Simulation summary

* SiGeO4 (Cmmm): PBE0@PBE theoretical band-gap energy 5.4 eV
* K2TaNbO6 (P4/mmm, #123): PBEsol isotropic shear modulus μ (Hill approximation) 124.6 GPa, Young's modulus E in the Hill approximation 308.8 GPa, total energy with respect to the Amm2 structure 0.69 meV/atom, isotropic Poisson ratio (VRH) 0.239, polycrystalline P-wave velocity 7.872 km/s